| Compound | Symmetry | System | Theory | Remark | Result |
|---|---|---|---|---|---|
| Na2Si2O5 (amorphous) | - | one Ar atom, at rest in the lowest-energy site of one cell, centered 3.01 Å from the nearest atom of the pristine glass, shortest contact Ar–Na 3.04 Å | r²SCAN+rVV10 | a learned potential made the glass | q_Bader(Ar) -0.02 e; largest atomic displacement u_max (glass atoms only) 0.05 Å; distortion energy of the glass matrix 0.00 eV |
| tungsten carbide | No. 187 | Ar_i diffusion, Ar on the C site with that atom kicked out in the ground state, at the highest saddle point for 3D diffusion, where Ar has 5 W and 4 C neighbors and host C is off-lattice | r2SCAN | - | Ar Bader charge -0.36 e; V_Bader(Ar) 10.5 Å^3 |
| Ta3N5 (amorphous) | - | one Ar atom, at rest in the lowest-energy site of one cell, centered 2.13 Å from the nearest atom of the pristine glass, shortest contact Ar–N 2.63 Å | r²SCAN+rVV10 | a learned potential made the glass | q_Bader(Ar) -0.05 e; largest atomic displacement u_max (glass atoms only) 0.51 Å; distortion energy of the glass matrix 0.54 eV |